Crystal & Space group & Case & Theory & Result & lab value \\
\hline
WMoS4 & P-6m2 & - & HSE06 & assured DOS mass m_d* for holes from HSE06 0.84 m_0; HSE06 mean in-plane hole mass 0.99 m_0 & - \\
Ag2Sr3O4Cl2 & I4/mmm & - & optB86b-vdW & calculated E_gap 0.00 eV & - \\
ZnIn2Se4 & Fd-3m & - & r2SCAN+rVV10 & mass density 5.90 g cm⁻³; cohesive energy per atom 3.25 eV atom⁻¹ & ZnIn2Se4 (defect chalcopyrite, I-4): density 5.44 g/cm³ \\
KNbO2F2 & Cmc21 & gap: G0W0 & the Bethe-Salpeter equation (on r2SCAN's bands, from G0W0's gap) & calculated first bright exciton energy (based on the G0W0 gap) 4.08 eV & - \\